Compound & Space group & Case & Method & Result \\
\hline
ZrSn$_{2}$S$_{4}$ & Pbam, #55 & - & r2SCAN+rVV10 & energy above competing phases 37 meV/atom \\
BiSbSi$_{2}$Te$_{6}$ & R3, #146 & neutral antimony vacancy, Sb-rich & r2SCAN+rVV10 & defect formation energy 1.33 eV \\
AlTi15N16 & Im-3m & - & DFT (r2SCAN) & bulk modulus 295 GPa \\
ZrRhSi & Pnma, #62 & - & DFT (r2SCAN) & bulk modulus 191 GPa \\